First-principles data

Task: estimate the r2SCAN molecular dynamics result for the recoil ejection of SiCl from the surface of Si(100)(2×1) with H–Si–Si–H dimers after replacement of H by Cl to a coverage of 3.4 × 10¹⁴ atoms/cm² (T = 0 K, supercell area 1.18 nm², one trajectory following a 10.13 eV outward normal recoil of the whole SiCl species, with its Si atom 1.96 Å deeper than the topmost atom and 3 Si–Si bonds to the surface).
Answer: vertical displacement of SiCl at 9.46 fs 0.52 Å, vertical displacement of SiCl at 19.61 fs 1.02 Å, vertical displacement of SiCl at 32.69 fs 1.56 Å, vertical displacement of SiCl at 47.8 fs 2.06 Å, vertical displacement of SiCl at 65.4 fs 2.55 Å and vertical displacement of SiCl at 85.2 fs 3.02 Å